1. In2AsSb in P4/nmm, No. 129, (100) surface plane, 5.7 Å film: HSE06 workfunction 4.44 eV
2. Nb3Ni2 in I4/mmm, No. 139, (110) surface plane, 6.8 Å film: AM05 workfunction 3.94 eV
3. MgZnGa in C2/m, (010) surface, 8.5 Å film: HSE06 workfunction 4.34 eV
4. Pt3Sn in P63/mmc, No. 194, (10-10) surface plane, 9.8 Å film: MS-PBEl workfunction 4.59 eV
5. Nb3MoCN2 in Immm, No. 71, (100) surface plane, 10.9 Å film: WC workfunction 3.21 eV
6. Sc2C in P-3m1, No. 164, (10-10) surface plane, 11.4 Å film: LDA workfunction 2.05 eV
7. La3Ga2Ge4, slab model of the (001) surface, about 8 Å thick (on the ordered crystal's own axes), with Sn for the outermost Ga: HSE06 (remark: doubtful) workfunction 3.81 eV
8. CuO2 in R-3m, No. 166, two-dimensional (2D) nanosheet, 2 layers: LDA+U workfunction 7.98 eV
9. TaRu3Ge2, slab model of the (101) surface, about 11 Å thick (on the ordered crystal's own axes), with Ni for the outermost Ru: PBEsol workfunction 4.87 eV
10. Ni2AlP in P21/c, (010) surface, 5.4 Å film: r2SCAN workfunction 4.92 eV
11. YGaGe in P3m1, No. 156, (11-20) surface plane, 6.2 Å film: HISS (remark: doubtful: the cell's symmetry or starting geometry may have kept it from a lower structure) workfunction 4.25 eV
12. YbAu2Si2 in I4/mmm, No. 139, (100) surface plane, 10.6 Å film: SG4 workfunction 4.31 eV
13. MgLaAgIn in F-43m, (110) surface, 7.7 Å film: r2SCAN+SOC workfunction 3.51 eV
14. TiPt8, slab model of the (100) surface, about 8 Å thick, with Pd for the outermost Pt: HSE06 workfunction 4.65 eV
15. Sc5PdGa4 in P4/mmm, No. 123, (110) surface plane, 7.0 Å film: HSE06 workfunction 3.93 eV
16. VPtSe3Te, I-on-Se substitution (site 3 of 3) in a sheet, 16.7% I: N12-SX (remark: doubtful: this k-mesh is coarse for a metal) workfunction 4.51 eV
17. Hf3ZrRh2 in P4/mmm, No. 123, (110) surface plane, 9.2 Å film: r2SCAN workfunction 3.85 eV
18. MgY2Ga2 in P4/mbm, No. 127, (100) surface plane, 11.0 Å film: vdW-DF3-opt2 workfunction 3.43 eV
19. Pt2Pd3Cu in P4/mmm, No. 123, (101) surface plane, 10.7 Å film: PBEsol workfunction 5.04 eV
20. Hf2Sn in I4/mmm, No. 139, (001) surface plane, 4.8 Å film: rev-vdW-DF2 workfunction 3.69 eV
21. Ir2Ni, slab model of the (001) surface, about 12 Å thick ({110} on the underlying cubic axes): rev-vdW-DF2 workfunction 5.01 eV
22. V3W in Fm-3m, (110) surface, 6.4 Å film: r2SCAN workfunction 4.91 eV
23. CoNi2Sn4 in C2/m, No. 12, (110) surface plane, 3.8 Å film: WC workfunction 4.34 eV
24. Li2IrSi3 in P63/mmc, No. 194, (10-10) surface plane, 12.9 Å film: vdW-DF2 workfunction 3.96 eV